Computed values

compound & symmetry & system & theory & remark & result \\
\hline
trigonal Mg3S5Te3Zn5 & #156 & - & TASK & - & calculated minimum vertical band gap 1.726 eV \\
Na4Ni3Pd3 & Cm & - & SOGGA & - & ΔE_f 0.3 eV atom⁻¹ \\
Sc2S3 & C2/c & - & PET-OMAD-S (machine-learned potential) & - & compression modulus 61 GPa \\
tetragonal ordered Sn0.5Ge0.5O2 & #113 & - & DFT-r2SCAN & - & volume 11 Å³ per atom \\
Ni2CuAl3 & P-3m1 & - & DFT-HSE06 & - & compression modulus 155 GPa \\
monoclinic Ga2In2SSe3 & #6 & - & DFT-PBEsol & - & highest phonon frequency at q = 0 for the cell used in the calculation 380.8 1/cm; mixing energy relative to InGaS2 and InGaSe2 in the P21/m structure 0.432 meV/atom \\
Ru3Mo3N4 & P4mm & - & DFT-HSE06 & - & density of states within about 0.2 eV of the Fermi energy 0.348 states/eV per atom; spin polarization P close to the Fermi level -20.36 %; maximum spin magnetic moment on a single atom 0.804 Bohr magnetons \\
trigonal FH2Li3 & #164 & - & DFT-r2SCAN & - & static dielectric constant 11 \\
tetragonal InTiZr4 & #123 & - & DFT-PBEsol & - & density of states within about 0.2 eV of the Fermi energy 1.155 states/eV per atom; G_H 35.53 GPa; Hill Young's modulus E_H 95.39 GPa; C11 160.4 GPa; C12 51.49 GPa; C13 87.50 GPa \\
rhombohedral C2Cs2MgO6 & #166 & - & PET-OMAD-S+D3(BJ) (machine-learned potential) & doubtful: it relaxed to a cell whose proportions differ from the given one's by over 8% & compression modulus 46 GPa \\
cubic AsRuTa & #216 & - & PBEsol+SOC & - & hole conductivity effective mass (directional harmonic mean) 0.656 m_e \\
monoclinic S2Se4Sn2Zr & #12 & at a pressure of 2 GPa & r2SCAN+D3(BJ) & without LO-TO splitting & highest optical phonon frequency at Γ 316 1/cm \\
monoclinic CdCl2I4IrRb & #5 & - & DFT-r2SCAN & - & ΔE_f -1.0 eV atom⁻¹ \\
KNaCdSnS4 & I-4 & - & DFT-PBEsol & - & volume 26 Å³ per atom \\
BaCdOSe & P63mc & - & DFT-HSE06 & - & calculated minimum vertical band gap 2.632 eV \\
tetragonal AlC2Hf & #123 & +1.2% [001] uniaxial strain & SCAN & - & density of states within about 0.2 eV of the Fermi energy 0.581 states/eV per atom; Fermi velocity averaged over the Fermi surface 4.601 10⁵ m/s; E_strain 1.322 meV/atom; uniaxial stress (+ tensile, − compressive) 3.367 GPa \\